crystal & space group & system & theory & result \\
\hline
GaNPSb & #156 & lattice fixed to that of GaBNSb & LAK & density of states within about 0.2 eV of the Fermi level 0.254 states/eV per atom; mean Fermi velocity 5.676 10⁵ m/s \\
SnGe2SiO8 & Imm2 & - & DFT (r2SCAN) & volume 9.6 Å³ per atom \\
Fe4MnNi11 & #8 & +2.4% (010) biaxial strain & MEAM (force field) & energy relative to the unstrained cell 8.843 meV/atom; mean in-plane stress, positive in tension 5.058 GPa \\
AlInS3 & #155 & - & PBE+D3 & volume 19.7 Å³ per atom \\